Computed values

1. the gas-phase dissociative electron attachment e⁻ + GeF4(py) → GeF3(py)⁻ (as loosely held pieces) + F, py: pyridine: ωB97M-V//ωB97X-D3(BJ) (remark: not checked against measurements) 0 K thermochemical threshold energy 1.72 eV
2. the gas-phase dissociative electron attachment e⁻ + PtBr2 → PtBr + Br⁻: PBE0-D3(BJ)//ωB97X-D3(BJ) (remark: not checked against measurements) 0 K thermochemical threshold energy -0.07 eV
3. SiCl3⁻ formation from gaseous Si(SiH3)Cl3 by electron-induced dipolar dissociation with loss of SiH3⁺: r²SCAN-D4//ωB97X-D3(BJ) (remark: not checked against measurements) 0 K thermochemical threshold energy 8.68 eV
4. CF3⁻ formation from C6F12O by gas-phase DEA with loss of neutral CF3CFC(O)CF2CF3, parent molecule: perfluoro(2-methyl-3-pentanone): PBE0-D3(BJ)//ωB97X-D3(BJ) (remark: not checked against measurements) 0 K thermochemical threshold energy 1.56 eV
5. dissociative ionization of gaseous Co(SiH3)(CO) to Co(CO)⁺ + SiH3 + 2e⁻ by electron impact: CCSD(T)//ωB97X-D3(BJ) (remark: not checked against measurements) 0 K thermochemical threshold energy 9.60 eV
6. gas-phase ion-pair formation e⁻ + MoCl(PMe3)2 → MoCl(PMe3)⁻ + PMe3⁺ + e⁻: r²SCAN-D4//ωB97X-D3(BJ) (remark: not checked against measurements) 0 K thermochemical threshold energy 8.18 eV
7. the gas-phase dissociative ionization e⁻ + Re(OMe) → Re + OCH3⁺ (rearranged) + 2 e⁻: r²SCAN-D4//ωB97X-D3(BJ) (remark: not checked against measurements) 0 K thermochemical threshold energy 10.42 eV
8. gas-phase dissociative electron attachment e⁻ + Hf(iPr)(OMe)3 → Hf(OMe)3 + iPr⁻: r²SCAN-D4//ωB97X-D3(BJ) (remark: not checked against measurements) 0 K thermochemical threshold energy 3.11 eV